DFT results

Task: estimate the PBEsol result for purple plague (Al2Au) (Fm-3m).
Answer: N(E) within ~0.2 eV of EF 0.301 states/eV per atom, average electron speed at the Fermi level 10.96 10⁵ m/s, GH 41.95 GPa, Young's modulus (Voigt–Reuss–Hill average) 112.3 GPa, elastic stiffness coefficient c11 154.7 GPa and elastic stiffness coefficient c12 95.81 GPa